Computed values

formula	space group	case	method	remark	result	lab value
4H hexagonal Ag	-	(0001) plane strained biaxially by -2%	optB88-vdW	without LO-TO splitting	highest Γ-point phonon frequency 183 1/cm	-
ordered WSe<sub>0.5</sub>STe<sub>0.5</sub>	Cm	uniaxially strained by -1% along [001]	vdW-DF-cx	-	calculated E<sub>g</sub>^dir 0.768 eV	-
NiTeSe<sub>4</sub>	P-1	-	PBEsol+DMFT	-	maximum long-time d-shell magnetic moment in the paramagnetic phase 0.185 Bohr magnetons; largest instantaneous d-electron local moment 1.109 Bohr magnetons; quasiparticle mass renormalisation 1.161	-
PdRh<sub>2</sub>Hf	P4/mmm	-	HSE06 hybrid DFT	-	elastic constant C<sub>13</sub> 171.4 GPa; elastic constant C<sub>33</sub> 339.1 GPa; elastic constant C<sub>44</sub> 142.8 GPa; Poisson's ratio (Hill) 0.282; longitudinal acoustic velocity (polycrystalline average) 5.306 km/s; v<sub>t</sub> (polycrystal) 2.925 km/s	-
CaPb3F8	Pm-3m	-	optPBE-vdW	-	longitudinal acoustic velocity (polycrystalline average) 3.963 km/s; v<sub>t</sub> (polycrystal) 1.949 km/s; Θ<sub>D</sub> (elastic) 253.7 K	-
Al<sub>5</sub>ScN<sub>6</sub>	P3m1	(0001) plane strained biaxially by -1.5%	M11-L	-	calculated E<sub>g</sub>^dir 3.283 eV	-
Ga<sub>2</sub>Li<sub>2</sub>ScCa	P-3m1	-	HISS	without LO-TO splitting	highest Γ-point phonon frequency 404 1/cm	-
TiSiO<sub>4</sub>	I4<sub>1</sub>md	-	HISS	-	CBM effective mass 2.16 m₀	-
MoNb<sub>2</sub>Hf	Cmmm	-	MACE-MPA-0 (machine-learned potential)	-	volume 18.3 Å3/atom	-
GeO<sub>2</sub>	I4<sub>1</sub>/amd	-	PET-OMAD-S (machine-learned potential)	-	compression modulus 176 GPa	GeO2 (rutile type, P42/mnm): bulk modulus = 250 GPa
TiBaAs<sub>2</sub>	P6<sub>3</sub>/mmc	(0001) plane strained biaxially by +2.4%	DFT (PBEsol)	-	volume 24.2 Å3/atom	-
AlMgCu<sub>6</sub>	P-6m2	lattice parameters set to Cu<sub>6</sub>ZnAl values	HSE06 hybrid DFT	-	density of states within about 0.2 eV of the Fermi energy 0.252 states/eV per atom	-
ordered Mg<sub>0.5</sub>Zn<sub>0.5</sub>O	P-4m2	(001) plane strained biaxially by -1.5%	DFT-LDA	-	elastic strain energy 1.531 meV per atom; mean in-plane normal stress in the tension-positive convention -1.440 GPa	-
Ag2GaBO4	I-4	+1.5% biaxial strain in the (001) plane	HSE06 hybrid DFT	-	a-axis length 4.968 Å; cell parameter along the c axis 7.368 Å; density ρ 6.580 g cm⁻³; ⟨d<sub>NN</sub>⟩ 1.768 Å; shortest center-to-vertex distance in the Ag coordination polyhedron 2.370 Å; maximum first-shell Ag–neighbour separation r<sub>max</sub> 2.485 Å	-
SnCu<sub>4</sub>Mg	F-43m	-	HSEsol	without LO-TO splitting	highest Γ-point phonon frequency 311 1/cm	-
Al<sub>3</sub>YN<sub>4</sub>	R3m	-	DFT (PBEsol)	-	static k value 11.7	-
MgCd<sub>6</sub>S<sub>7</sub>	R3m	-	DFT (PBEsol)	-	E<sub>form</sub> -0.75 eV atom⁻¹	-
NiTiP	P6<sub>3</sub>/mmc	-	r2SCAN meta-GGA	-	volume 13.1 Å3/atom	-
Ti<sub>4</sub>Ag	I4/mmm	[100]–[001] shear strain: +3%	EAM (force field)	-	lowest zone-centre optic mode frequency (negative when imaginary) 80.97 1/cm	-
GaBiAg<sub>2</sub>Te<sub>4</sub>	I-4	-	DFT (PBEsol)	-	volume 33.3 Å3/atom	-
InNaP<sub>2</sub>Se<sub>3</sub>S<sub>3</sub>	P1	-	rVV10	doubtful	m<sub>h</sub>* (harmonic average over directions) 1.194 m₀	-
CoNb	P2/m	-	PET-OMat-S (machine-learned potential)	without LO-TO splitting	highest Γ-point phonon frequency 223 1/cm	-
AlBP<sub>2</sub>	R3m	uniaxially strained by -1% along [0001]	DFT (PBEsol)	-	elastic strain energy 1.301 meV per atom; σ (uniaxial, tension positive) -2.621 GPa	-
CuPtIr	P4/nmm	-	DFT (PBEsol)	without LO-TO splitting	highest Γ-point phonon frequency 242 1/cm	-